Simulation summary

When the reaction Be (adatom) + Ga (top layer) → Be (top layer) + Ga (adatom) (an adatom's exchange into the top layer) on bare GaAs(110) surface (1.35 nm² cell) is calculated with transition-state theory on RPBE//r²SCAN+rVV10 (remark: not checked against measurements), the log10[k(400 °C)/s⁻¹] is 11.2, the log10[k(550 °C)/s⁻¹] is 11.5 and the log10[k(700 °C)/s⁻¹] is 11.7.
When the etch step (*Si)2SiF2 + HF(g) + NH3(g) → (*Si)SiF3 + *SiH + NH3(g) (HF breaking the Si-Si back bond, with NH3 as the proton's relay; once the site has reacted with 1 HF) on Si(111), with one H on each top Si atom (1.15 nm² cell) is calculated with transition-state theory on HSE06-D3(BJ)//r²SCAN+rVV10 (remark: r2SCAN+rVV10 missed its lab check on barriers), the log10 of the first-order rate constant in s⁻¹ for barrier crossing from an intermediate at 25 °C is 1.7, the log10 of the first-order rate constant in s⁻¹ for barrier crossing from an intermediate at 250 °C is 6.7 and the log10 of the first-order rate constant in s⁻¹ for barrier crossing from an intermediate at 600 °C is 9.5.
We ran transition-state theory on ωB97M-V//r²SCAN+rVV10 on the reaction O-SiMe3* + ZnEt2 → O-ZnEt* + SiMe3Et (inhibitor's displacement; following O-H* + SiMe3(NMe2) → O-SiMe3* + HNMe2; the grafted Si is bonded to one O of the surface) on OH-terminated α-Al2O3(0001) with a bridging-OH coverage of 15.3 per nm² (1.37 nm² cell) (remark: not checked against measurements; a lower path may exist) and found that its log10 of the surface reaction rate constant in s⁻¹, starting from the adsorbed state, at 100 °C is -38.5, its log10 of the surface reaction rate constant in s⁻¹, starting from the adsorbed state, at 200 °C is -27.6, its log10 of the surface reaction rate constant in s⁻¹, starting from the adsorbed state, at 300 °C is -20.5 and its log10 of the surface reaction rate constant in s⁻¹, starting from the adsorbed state, at 400 °C is -15.5.
We ran transition-state theory on HSE06-D3(BJ)//r²SCAN+rVV10 with a ωB97M-V cluster correction on the reaction SiHCl3(g) → SiHCl2* + Cl* (dissociative adsorption; SiHCl2 goes to the Ge atom and Cl to the Si atom) at the two atoms of one dimer (bare Si and bare Ge) on H-terminated Si0.5Ge0.5(001)-(2×1) apart from the reaction site, pseudomorphically strained to Si (−2.0%) (2.36 nm² cell) (remark: r2SCAN+rVV10 missed its lab check on barriers; a barrierless path may exist; one random arrangement of the alloy) and found that its log10 of the surface reaction rate constant in s⁻¹, starting from the adsorbed state, at 800 °C is 9.9 and its log10 of the surface reaction rate constant in s⁻¹, starting from the adsorbed state, at 1000 °C is 10.2.
When the reaction Ti(NMe2)4 → Ti(NMe2)3* + NMe2* (dissociative adsorption) on clean (110) surface of W (1.13 nm² cell) is calculated with transition-state theory on r²SCAN+rVV10 (remark: this method missed its lab check on barriers), the log10 of the surface reaction rate constant in s⁻¹, starting from the adsorbed state, at 100 °C is 5.7, the log10 of the surface reaction rate constant in s⁻¹, starting from the adsorbed state, at 200 °C is 7.3, the log10 of the surface reaction rate constant in s⁻¹, starting from the adsorbed state, at 300 °C is 8.4 and the log10 of the surface reaction rate constant in s⁻¹, starting from the adsorbed state, at 400 °C is 9.1.
We ran transition-state theory on RPBE//r²SCAN+rVV10 on the reaction F* + SiF3* → SiF4 (ligand's removal by a reducing agent's fragment; following SiF4 → SiF3* + F*; the grafted Si is bonded to three Mo of the surface) on clean (110) surface of Mo (1.12 nm² cell) (remark: not checked against measurements; a higher saddle may lie on the way; the products lie above the transition state) and found that its log10[k(100 °C)/s⁻¹] is 2.2, its log10[k(200 °C)/s⁻¹] is 4.3, its log10[k(300 °C)/s⁻¹] is 5.6 and its log10[k(400 °C)/s⁻¹] is 6.6.
We ran transition-state theory on HSE06-D3(BJ)//r²SCAN+rVV10 on the reaction O-H* + TiF4 → O-TiF3* + HF (first ligand exchange) on α-cristobalite SiO2(101) surface with 4.9 single silanol groups/nm² (1.63 nm² cell) (remark: r2SCAN+rVV10 missed its lab check on barriers; the products lie above the transition state) and found that its base-10 logarithm of the forward reaction rate constant (s⁻¹) from the adsorbed complex at 400 °C is 6.2.
When the reaction N-H* + SiMe3(NHSiMe3) → N-SiMe3* + SiMe3(NH2) (first ligand exchange) on β-phase Si3N4(0001) with surface group densities of 6.0 nm⁻² (NH2) and 6.0 nm⁻² (NH) (1.50 nm² cell) is calculated with transition-state theory on r²SCAN+rVV10 (remark: this method missed its lab check on barriers), the log10 of the surface reaction rate constant in s⁻¹, starting from the adsorbed state, at 100 °C is -16.4, the log10 of the surface reaction rate constant in s⁻¹, starting from the adsorbed state, at 200 °C is -10.6, the log10 of the surface reaction rate constant in s⁻¹, starting from the adsorbed state, at 300 °C is -6.8 and the log10 of the surface reaction rate constant in s⁻¹, starting from the adsorbed state, at 400 °C is -4.1.
When the reaction C (second layer) + Si (top layer) → C (top layer) + Si (second layer) (direct exchange between the top two layers; the two bonded atoms swap places directly, with no adatom or vacancy to help) on clean strained Si(001)-(2×1), ε_∥ = +1.5% (2.44 nm² cell) is calculated with transition-state theory on r²SCAN+rVV10 (remark: not checked against measurements), the log₁₀ of the first-order rate constant for crossing the barrier from an intermediate, in s⁻¹, at 400 °C is 1.9, the log₁₀ of the first-order rate constant for crossing the barrier from an intermediate, in s⁻¹, at 600 °C is 4.5, the log₁₀ of the first-order rate constant for crossing the barrier from an intermediate, in s⁻¹, at 800 °C is 6.1 and the log₁₀ of the first-order rate constant for crossing the barrier from an intermediate, in s⁻¹, at 1000 °C is 7.3.
When the reaction SiH2CH3* → SiH* + CH4(g) (elimination from an adsorbed fragment; the group's CH3 leaves with one of its own H atoms) at two bonded surface atoms (Ge-SiH2CH3 and Ge-H) on otherwise H-saturated Ge(110) (1.36 nm² cell) is calculated with transition-state theory on HSE06-D3(BJ)//r²SCAN+rVV10 (remark: not checked against measurements), the log10 k (s⁻¹) for barrier crossing from the initial state of the path, 300 °C is -11.0, the log10 k (s⁻¹) for barrier crossing from the initial state of the path, 400 °C is -7.3 and the log10 k (s⁻¹) for barrier crossing from the initial state of the path, 500 °C is -4.6.
We ran transition-state theory on rev-vdW-DF2//r²SCAN+rVV10 on the reaction CH3* + H* → CH4(g) (recombinative desorption) at two neighbouring top atoms (Ga-CH3 and Ga-H) on otherwise H-covered GaN(0001) surface at −3.0% biaxial in-plane strain (H on three top atoms in four, 0.99 nm² cell) (remark: r2SCAN+rVV10 missed its lab check on barriers) and found that its log10[k(700 °C)/s⁻¹] is 1.2, its log10[k(900 °C)/s⁻¹] is 3.2 and its log10[k(1100 °C)/s⁻¹] is 4.7.
When the etch step *AlH + *H → AlH2(g) (the Al is an adatom, and takes H from the terrace) on Al(111) with 3.6 H/nm² on the terrace (1.10 nm² cell) is calculated with transition-state theory on r²SCAN+rVV10 (remark: not checked against measurements; the products lie above the transition state), the log₁₀ k at 25 °C (k in s⁻¹, from the initial state) is 11.7.
We ran transition-state theory on HSE06-D3(BJ)//r²SCAN+rVV10 on the reaction Te (adatom) + Si (top layer) → Te (top layer) + Si (adatom) (an adatom's exchange into the top layer) on clean Si(001)-2×1 (2.36 nm² cell) (remark: not checked against measurements; a structure isn't fully relaxed) and found that its log10[k(400 °C)/s⁻¹] is -0.4, its log10[k(600 °C)/s⁻¹] is 2.7, its log10[k(800 °C)/s⁻¹] is 4.7 and its log10[k(1000 °C)/s⁻¹] is 6.0.
We ran transition-state theory on ωB97M-V//r²SCAN+rVV10 on the reaction H* + H* → H2(g) (recombinative desorption) at neighbouring atoms of two dimers in one row (Si-H and Si-H) on hydrogen-passivated silicon (001) 2×1 surface with one buried Sn atom just under the reaction site (2.36 nm² cell) (remark: r2SCAN+rVV10 missed its lab check on barriers) and found that its log10[k(400 °C)/s⁻¹] is -5.6, its log10[k(600 °C)/s⁻¹] is -0.9, its log10[k(800 °C)/s⁻¹] is 2.0 and its log10[k(1000 °C)/s⁻¹] is 4.1.
When the etch step *ReO2 + *O → ReO3(g) (the Re is an adatom, and takes O from the terrace) on Re(0001) with 8.6 O/nm² on the terrace (1.05 nm² cell) is calculated with transition-state theory on rev-vdW-DF2//r²SCAN+rVV10 (remark: not checked against measurements; a higher saddle may lie on the way; the products lie above the transition state), the lg(k/s⁻¹) for passage over the barrier at 25 °C is -5.9, the lg(k/s⁻¹) for passage over the barrier at 250 °C is 2.4 and the lg(k/s⁻¹) for passage over the barrier at 600 °C is 6.8.